DFT results

formula & case & functional & remark & result \\
\hline
second transition state in the aqueous cleavage of the Si-O bond of Si(OH)3-OB(OH)2 (a cluster model of borosilicate glass) by H2F3⁻ & 3 further explicit waters, etchant at 1 mol/L, associative path; at this point: Si-O breaks and 2 H transfers & ωB97M-V/SMD//B3LYP-D4 & - & Si-O Wiberg bond order (bond to the leaving group) 0.37; intrinsic atomic orbital charge on the central Si 1.92 e; intrinsic atomic orbital charge on the leaving O -0.77 e \\
the second transition state in the aqueous cleavage of the Si-O bond of Si(OH)3-OPO(OH)2 (a cluster model of phosphosilicate glass) by two HF & 3 further explicit waters, etchant at 1 mol/L, its parts already together, associative path; at this point: Si-O breaks & ωB97M-V/SMD//B3LYP-D4 & - & Si-O Wiberg bond order (bond to the leaving group) 0.17; intrinsic atomic orbital charge on the central Si 1.98 e; intrinsic atomic orbital charge on the leaving O -1.00 e \\
second intermediate in the aqueous cleavage of the Si-O bond of Si(C6H5)(OH)2-OSiH3 (a cluster model of a low-k film or a silane's monolayer) by H3PO4 & 3 further explicit waters, etchant at 1 mol/L, associative path; at this point: adduct & ωB97M-V/SMD//B3LYP-D4 & - & Si-O Wiberg bond order (bond to the leaving group) 0.35; intrinsic atomic orbital charge on the central Si 1.78 e; intrinsic atomic orbital charge on the leaving O -0.84 e \\
first intermediate in the aqueous cleavage of the Si-O bond of Si(CH3)(OH)2-OSi(OH)3 (a cluster model of a low-k organosilicate) by H3PO4 with H3O⁺ & 3 further explicit waters, etchant at 1 mol/L, its parts already together, associative path; at this point: adduct & ωB97M-V/SMD//B3LYP-D4 & - & Si-O Wiberg bond order (bond to the leaving group) 0.70; intrinsic atomic orbital charge on the central Si 1.79 e; intrinsic atomic orbital charge on the leaving O -1.01 e \\
third transition state in the aqueous cleavage of the Si-O bond of SiF3-OAl(OH)3⁻ (a cluster model of a silicate of Al) by H3PO4 & 3 further explicit waters, etchant at 1 mol/L, associative path; at this point: Si-O forms & ωB97M-V/SMD//B3LYP-D4 & - & Si-O Wiberg bond order (bond to the leaving group) 0.56; intrinsic atomic orbital charge on the central Si 2.03 e; intrinsic atomic orbital charge on the leaving O -0.86 e; Si-O Wiberg bond order (forming bond) 0.04 \\
third intermediate in the aqueous cleavage of the Si-O bond of SiF3-OGa(OH)2(H2O) (a cluster model of a silicate of Ga) by F⁻ & 3 further explicit waters, etchant at 1 mol/L, associative path; at this point: adduct & ωB97M-V/SMD//B3LYP-D4 & - & Si-O Wiberg bond order (bond to the leaving group) 0.46; intrinsic atomic orbital charge on the central Si 1.99 e; intrinsic atomic orbital charge on the leaving O -0.83 e \\
the first intermediate in the aqueous cleavage of the Si-O bond of Si(OH)3-OGe(OH)3 (a cluster model of SiGe's oxide) by HF2⁻ with NH4⁺ & 3 further explicit waters, etchant at 1 mol/L, its parts already together, associative path; at this point: adduct & ωB97M-V/SMD//B3LYP-D4 & - & Si-O Wiberg bond order (bond to the leaving group) 0.50; intrinsic atomic orbital charge on the central Si 1.91 e; intrinsic atomic orbital charge on the leaving O -0.92 e; Si-F Wiberg bond order (new bond) 0.49 \\
second intermediate in the aqueous cleavage of the Si-O bond of Si(OH)F2-OSi(OH)3 (a cluster model of SiO2) by HF with H3PO4 & 3 further explicit waters, etchant at 1 mol/L, its parts already together, associative path; at this point: adduct & ωB97M-V/SMD//B3LYP-D4 & - & Si-O Wiberg bond order (bond to the leaving group) 0.35; intrinsic atomic orbital charge on the central Si 2.04 e; intrinsic atomic orbital charge on the leaving O -0.87 e \\
Si(OH)$_{2}$F-OSi(OH)$_{3}$ cluster model of SiO$_{2}$ at the first transition state of silicon–oxygen bond scission by HF$_{2}$⁻ in water & no further explicit waters, etchant at 1 mol/L, associative path; at this point: Si-F forms & ωB97M-V/SMD//B3LYP-D4 & - & Si-O Wiberg bond order (bond to the leaving group) 0.69; intrinsic atomic orbital charge on the central Si 1.98 e; intrinsic atomic orbital charge on the leaving O -1.03 e; Si-F Wiberg bond order (forming bond) 0.22 \\
first intermediate in the aqueous cleavage of the Si-O bond of Si(OSiH3)(OH)2-OH (a cluster model of SiO2) by two HF & 3 further explicit waters, etchant at 1 mol/L, its parts already together, associative path; at this point: adduct & ωB97M-V/SMD//B3LYP-D4 & - & Si-O Wiberg bond order (bond to the leaving group) 0.65; intrinsic atomic orbital charge on the central Si 1.92 e; intrinsic atomic orbital charge on the leaving O -0.86 e; Si-F Wiberg bond order (new bond) 0.50 \\
intermediate in the aqueous cleavage of the Si-O bond of Si(CH3)2(OH)-OSiH3 (a cluster model of a low-k organosilicate) by OH⁻ with N(CH3)4⁺ & 3 further explicit waters, etchant at 1 mol/L, its parts already together, associative path; at this point: adduct & ωB97M-V/SMD//B3LYP-D4 & - & Si-O Wiberg bond order (bond to the leaving group) 0.41; intrinsic atomic orbital charge on the central Si 1.65 e; intrinsic atomic orbital charge on the leaving O -1.02 e \\
aqueous Si(OH)3-OSi(CH3)3 & before any attack on the bond shown by the dash & ωB97M-V/SMD//B3LYP-D4 & - & Si-O Wiberg bond order (bond to the leaving group) 0.76; intrinsic atomic orbital charge on the central Si 1.96 e; intrinsic atomic orbital charge on the leaving O -1.01 e; HOMO energy -10.325 eV; LUMO energy (may be a diffuse state) 0.655 eV \\
first intermediate in the aqueous cleavage of the Si-O bond of SiF3-OAl(OH)3⁻ (a cluster model of a silicate of Al) by OH⁻ & 3 further explicit waters, etchant at 1 mol/L, associative path; at this point: adduct & ωB97M-V/SMD//B3LYP-D4 & continuum solvation is poor at so high a charge & Si-O Wiberg bond order (bond to the leaving group) 0.82; intrinsic atomic orbital charge on the central Si 2.01 e; intrinsic atomic orbital charge on the leaving O -1.09 e \\
TS3 for Si–O cleavage by H$_{3}$PO$_{4}$ in the SiO$_{2}$ cluster model Si(OH)$_{3}$-OSi(OH)$_{3}$ in aqueous solution & 1 further explicit water, etchant at 1 mol/L, associative path; at this point: Si-O breaks & ωB97M-V/SMD//B3LYP-D4 & - & Si-O Wiberg bond order (bond to the leaving group) 0.23; intrinsic atomic orbital charge on the central Si 1.92 e; intrinsic atomic orbital charge on the leaving O -0.87 e \\
third intermediate in the aqueous cleavage of the Si-O bond of Si(NH2)(OH)2-OSiH3 (a cluster model of silicon oxynitride) by HO2⁻ (keeping its O-O bond) & 3 further explicit waters, etchant at 1 mol/L, associative path; at this point: adduct & ωB97M-V/SMD//B3LYP-D4 & - & Si-O Wiberg bond order (bond to the leaving group) 0.52; intrinsic atomic orbital charge on the central Si 1.78 e; intrinsic atomic orbital charge on the leaving O -1.01 e \\
initial intermediate of water attack on the Si-O bond in Si(OSiH$_{3}$)F$_{2}$-OSiH$_{3}$, a cluster model for SiO$_{2}$, in aqueous solution & 1 further explicit water, in pure water, associative path; at this point: adduct & ωB97M-V/SMD//B3LYP-D4 & - & Si-O Wiberg bond order (bond to the leaving group) 0.71; intrinsic atomic orbital charge on the central Si 1.98 e; intrinsic atomic orbital charge on the leaving O -1.02 e \\